Computed values

formula; space group; case; functional; strain energy per atom [meV per atom]; shearing stress [GPa]
In7P6Sb; #160; +4.5% shear, axes [1-100] and [11-20]; HSE06; 6.419; 1.690